Calculated properties

When GdCoB2 (Cc) is calculated with PET-OMat-S (machine-learned potential), the E_form is -0.28 eV/atom.

When the (112̄0) rhombohedral CsHSe surface (No. 160) (film thickness 16.8 Å) is calculated with sX-LDA (remark: doubtful: it includes the strain energy of another functional's geometry), the surface energy is 0.20 J m-2.

When an oxygen substitutional on carbon (O_C) (next to 6 V) in trigonal Nb₅V₃C₃N₅ (No. 156) (16.7% O substitution) is calculated with DFT-r2SCAN, the electronic DOS in a window of about ±0.4 eV centered on the Fermi energy is 0.445 states/eV per atom.

We ran DFT-PBEsol on a bismuth substitutional on tin (Bi_Sn) (12-fold site) in tetragonal Pt₅Sn₂ (No. 123) (12.5% Bi substitution) and found that its electronic DOS in a window of about ±0.4 eV centered on the Fermi energy is 0.311 states/eV per atom.

When Y substituting for Zr in ZrO2 (Pca21) (1 in 8) is calculated with DFT-r2SCAN, the ΔE_sub is 2.37 eV.

We ran DFT (LDA) on triclinic Cu₁₀In₅B₅Se₁₉Br (No. 1) (remark: doubtful) and found that its max. atomic spin moment m_s is 0.100 μ_B.

When a neutral selenium interstitial (Seᵢ) in triclinic Mg₂Pb₂Se₃Te (No. 1) (32-atom cell, μ_i = μ_i(pure element)) is calculated with PET-MAD-S 1.6 (machine-learned potential), the ΔE_f is 0.20 eV.

When a neutral boron vacancy (V_B) (site 1 of 2) in huntite-type ErAl₃B₄O₁₂ (40-atom host supercell) is calculated with RS-DDH (remark: doubtful), the calculated largest energy gap near the Fermi level is 2.847 eV and the calculated gap between the highest occupied and lowest unoccupied levels is 2.094 eV.

We ran DFT-HSE06 on the (010) monoclinic Y₆CSe₅ surface (No. 12) (film thickness 17.8 Å) and found that its E_vac − E_F is 2.70 eV.

When the (110) surface of Ir4Zn5 (I4/mmm) (22.5 Å film) is calculated with HSEsol, the E_vac − E_F is 5.18 eV.

When the (110) surface of Ti4FeZn (P4/mmm) (8.3 Å film) is calculated with DFT-PBEsol, the electronic DOS in a window of about ±0.2 eV centered on the Fermi energy is 1.075 states/eV per atom, the DOS spin polarization near E_F is 18.77 % and the max. atomic spin moment m_s is 0.495 μ_B.

When a neutral vanadium-on-tungsten antisite defect in tetragonal VWCr₂ (No. 123) (32-atom host supercell) is calculated with DFT-PBEsol, the electronic DOS in a window of about ±0.4 eV centered on the Fermi energy is 0.640 states/eV per atom.